DFT results

At the DFT (r2SCAN) level, TiTaO4 (space group Cmmm) (remark: the magnetic order is undecided) shows a total magnetic moment per atom of 0.00 μ_B/atom.